Simulation summary

- CoO(OH) (cobalt(III) oxyhydroxide) (Cmc2_1): HSE06+D3 theoretical Eg (direct) 3.39 eV, theoretical density 4.96 g/cc; vs measured: CoO(OH) (R-3m): density 4.72 g/cm³
- Ni7Cu2Al5 (R-3m): PBE elastic shear modulus 44.8 GPa, modulus of elasticity 123 GPa
- La7Ir3 (P6_3mc): PBE theoretical energy band gap 0.00 eV; vs measured: band gap 0 eV (D10_2, a metal, no gap)
- Rb2MnBr4 (I4/mmm): r²SCAN+U+rVV10 theoretical density 3.81 g/cc, energy relative to the most stable decomposition products 9 meV per atom
- Mn4OS3 (R3m): PBE E_f -0.77 eV/atom
- V2O(PO4) (Fddd): PBE E_f -2.15 eV/atom
- Cr2B (dichromium boride) (Fddd): PBE total magnetic moment per atom 0.00 μB/atom
- KScV3O5 (P2/m): r²SCAN+U total magnetic moment per atom 0.00 μB/atom
- LaCuOSe (P4/nmm): HSE06 theoretical energy band gap 2.69 eV; vs measured: band gap 2.8 eV (direct)
- BaY2PdO5 (P4/mbm): r²SCAN+rVV10 theoretical density 6.75 g/cc, energy relative to the most stable decomposition products -24 meV per atom, atomization energy per atom 6.32 eV/atom
- NaGe2N3 (Cm): DD-r²SCANH with spin-orbit coupling energy by which the lowest direct gap exceeds the band gap with the DD-r2SCANH functional 0.08 eV
- HfIrBe (Pnma): r²SCAN volume 14.5 A^3/atom
- post-aragonite strontium carbonate: HSE06 theoretical energy band gap 6.61 eV
- FeScAs2O8 (P2/m): r²SCAN+U energy by which FM order is favored over the best competing order -9 meV per magnetic atom
- MnInBr3 (Pnma): r²SCAN+U+rVV10 largest site-resolved magnetic moment 4.52 Bohr magnetons, magnetization 0.00 T, energy by which FM order is favored over the best competing order -1 meV per magnetic atom
- CrSCl (chromium thiochloride) (I4_1md): PBE E_f -0.90 eV/atom